[r²SCAN] low-density a-InGaZnO4 (ρ = 5.53 g/cm³), O atom (of a hydroxyl; neighbours Ga at 1.88 Å (which has 4 O), In at 2.18 Å (5 O); H at 0.988 Å; 0.99 Å from the defect) at interstitial H (charge +1; as a hydroxyl; nearest metals Ga at 2.3 Å, In at 2.8 Å, In at 2.9 Å, In at 3.2 Å and In at 3.3 Å) (remark: not checked against measurements; a learned potential made the glass; without the cell's charged background, about 0.2 eV higher per unit of positive charge; with the core hole its sign may differ): ΔE_B(O 1s, initial state) with respect to the pristine-film O average = 0.67 eV, O 1s binding energy shift in the initial-state approximation, relative to the same atom without the defect = 1.21 eV